Calculated properties

Nb-doped WSe2 (10^20.3 cm⁻³) grown at 700 °C with an anion share of 0.65 was studied in r²SCAN (remark: an upper limit), where its log10 of the compensating charge per cm³ equals 12.